Simulation summary

Task: estimate the r2SCAN+rVV10//rev-vdW-DF2 result for Si₂H₆* → SiH₃SiH₂* + H* on Si-terminated CoSi₂(111) with 4.0 Cp nm⁻² preadsorbed (1.49 nm² cell) (remark: the same calculation in rev-vdW-DF2 missed its lab check on clean surfaces' barriers; the layer has a lower arrangement that the search missed).
Answer: forward activation barrier from the adsorbed reactant 1.03 eV and ETS − E(gas-phase reactant) 0.62 eV